DFT results

## ZrHfC (space group Imma, No. 74), spin-orbit: if heavy
the bands' velocities (r²SCAN, with PBEsol's spin-orbit correction) results
plasma frequency ω$_{p}$ (r²SCAN, with any spin-orbit correction): 2.83 eV

## Sc4GeTe3 (space group C2/m), spin-orbit: if heavy
the bands' velocities (r²SCAN, with PBEsol's spin-orbit correction) results
plasma frequency ω$_{p}$ (r²SCAN, with any spin-orbit correction): 3.14 eV

## ZnHf$_{3}$O (space group Cmcm, No. 63)
the bands' velocities (r²SCAN, with PBEsol's spin-orbit correction) results
plasma frequency ω$_{p}$ (r²SCAN, with any spin-orbit correction): 3.73 eV

## Ir$_{2}$Ru (space group P$\bar{3}$m1, No. 164)
the bands' velocities (r²SCAN, with PBEsol's spin-orbit correction) results
plasma frequency ω$_{p}$ (r²SCAN, with any spin-orbit correction): 9.06 eV